| Formula | Space group | System | Method | Calculated bandgap energy [eV] |
|---|---|---|---|---|
| Rb2ZnCdAs2 | #115 | - | M06-SX | 0.62 |
| PdSiTe | #29 | - | PBEsol | 0.00 |
| Al2Ti2O7 | #15 | - | TPSS | 3.66 |
| IrMn | #123 | shear strain of +3.6% between the [110] and [001] directions | PBEsol+DMFT | 0.00 |
| Zr3PtNiAgAl3 | #189 | - | r2SCAN-L | 0.00 |
| zirconium orthogermanate | #8 | cell parameters taken from TiGeO4 | DD-r2SCANH | 6.33 |
| dinickel nitride | #60 | cell parameters taken from Mn2N | r2SCAN | 0.00 |
| Ti2SnS3Se3 | #156 | uniaxial strain ε = -0.5% along [1-100] | r2SCAN+rVV10 | 0.00 |
| MgBe3Ge4P8 | #5 | - | HSE06 | 1.75 |
| AgCuHgGeS4 | #82 | - | HSE06 | 1.16 |
| NbRu2Cu | #123 | - | LAK | 0.00 |
| Sn3Zr2SSe9 | #156 | - | r2SCANh | 1.04 |
| ZrS2I2 | #2 | under biaxial strain of +1.5% in the (001) plane, other dimensions fixed | ωB97X | 6.81 |
| Fe6IrGa | R-3m | - | r2SCAN+rVV10 | 0.00 |
| Zn7Se6Te | R3m | - | HSE06 | 1.43 |
| ScAl3N4 | #160 | under biaxial strain of -2.25% in the (11-20) plane, other dimensions fixed | DD-r2SCANH | 4.89 |
| CoPt3Fe4 | C2/m | - | HSE06 | 0.00 |
| Sc3Ni2Cu | P-3m1 | -2.4% biaxial strain in the (0001) plane, other dimensions held | HISS | 0.00 |
| HfRh4In2Si | #123 | (001) biaxial strain, ε = -2% | HSE06 | 0.00 |
| Pb2Hg3S4Se | #160 | - | PBEsol | 0.00 |
| Na3Cu3As2Se2S6 | P1 | on the lattice of Na3Cu3P2Se2S6 | B3LYP | 2.27 |
| Mg4CrSTe4 | #82 | - | HSE06 | 1.48 |
| LiC12 | - | sheet | GFN1-xTB (tight binding) | 0.00 |
| WIrNi2Ge2 | #99 | - | r2SCAN | 0.00 |
| La4Cu4O4SSe3 | #99 | [110] axis strained by +1.6%, remaining dimensions unchanged | r2SCAN | 1.85 |
| Tl2YBiS4 | #65 | ordered P2/m structure with 62% unlike-atom pairs | HSE06 | 0.00 |
| CsMg4SbAs2 | P4/mmm | +1% biaxial strain in the (100) plane | DSH | 1.78 |
| NiCu2Al4 | #65 | - | HSE06 | 0.00 |
| I2Br | C2 | +1% uniaxial strain along [100] | r2SCAN+D3(BJ) | 1.37 |
| SnAl2GeP4 | Amm2 | Amm2 order with 0% unlike pairs | OFR2 | 0.00 |
| Sn2SeTe | - | sheet | sX-LDA | 0.73 |
| Hf3Zr2VN6 | #156 | - | r2SCAN | 0.00 |